First-principles data

When Ti-site Zn in rutile (TiO2) (spin state with total moment 0 μB for defect charge 0 and 1 μB for defect charge -1, metastable form of the defect at charge -1) is calculated with HSE06 (remark: one charge is never the lowest (negative U); depends on the cell's size; such values missed their lab check), the Franck–Condon relaxation energy in charge state -1 after a vertical transition from charge state 0 is 0.56 eV.